We ran AM05 on SrCd3O4 (Pm-3m) and found that its density of states N(E) averaged over approximately EF ± 0.2 eV is 0.167 states/eV per atom.